C4H4TlI3N2 in P-1, at 2 GPa
functional: r2SCAN+D3(BJ)
calculated direct gap E_g,dir: 1.852 eV

SmOF in P4/nmm
functional: vdW-DF2
largest single-site spin moment (m_max): 4.914 μB